Computed values

Calculations on Ag2CrO4 (space group Fd-3m) with HSE06 hybrid DFT yield a calculated least direct gap of 2.49 eV.
Calculations on SnF4 (space group I4/mmm) with HSE06 hybrid DFT yield a calculated least direct gap of 5.62 eV.
Calculations on matlockite-type BaClF (space group P4/nmm) with HSE06 hybrid DFT yield a calculated least direct gap of 6.81 eV.
Calculations on Pb2Bi4Sb2Te11 (space group R-3m) with HSE06 hybrid DFT yield a calculated least direct gap of 0.95 eV.
With HSE06 hybrid DFT, we obtain for CsHgCl3 (space group P4/mbm) a calculated least direct gap of 3.11 eV, a density of 4.45 g/cm³ and an energy above competing phases of 15 meV/atom.
Calculations on LiBeBO3 (space group P2_1) with HSE06 hybrid DFT yield a calculated least direct gap of 8.48 eV.
With HSE06 hybrid DFT, we obtain for KN2(NH2) (space group Cmme) a calculated least direct gap of 2.86 eV.
With r²SCAN+U, we obtain for Li4NiFe3O8 (space group C2/m) a calculated least direct gap of 0.82 eV.
Calculations on Si2H6Te (space group Pmn21) with r²SCAN+D4 yield a calculated least direct gap of 3.31 eV.
With HSE06 hybrid DFT, we obtain for BiBr3 (space group P2_1/c) a calculated least direct gap of 3.47 eV.
With r2SCAN meta-GGA, we obtain for Ba3SrCuO5 (space group Pmmn) a calculated least direct gap of 1.12 eV.
Calculations on Cs2Ag3ZrF12 (space group R-3m) with r2SCAN meta-GGA yield a calculated least direct gap of 0.89 eV.
With r2SCAN meta-GGA, we obtain for LuTaO4 (space group I41/amd) a calculated least direct gap of 4.87 eV.
Calculations on SrSO4 (space group I4_1/a) with HSE06 hybrid DFT yield a calculated least direct gap of 8.17 eV.
With HSEsol, we obtain for Ba2SbBr (space group Fm-3m) a calculated least direct gap of 1.83 eV, a density of 5.66 g/cm³ and an energy above competing phases of 67 meV/atom.
Calculations on ordered K0.5Na0.5HgCl3 (space group Pmn2_1) with HSE06 hybrid DFT yield a calculated least direct gap of 3.93 eV.